{"compound": "indium phosphide", "space_group": "F-43m", "system": "Shockley partial with its Burgers vector at 30° to the dislocation line, Burgers vector 1/6⟨112⟩, line along ⟨110⟩, glide plane (111), core structure: glide set, with its core atoms paired along the line, dipole array with cores 20 Å apart", "method": "HSE06 on r²SCAN geometries", "remark": "this method missed its lab check", "highest occupied level relative to the bulk VBM, over both cores (bulk band gap 1.36 eV) [eV]": 0.55, "lowest unoccupied level relative to the bulk VBM (over both cores, bulk band gap 1.36 eV) [eV]": 1.32}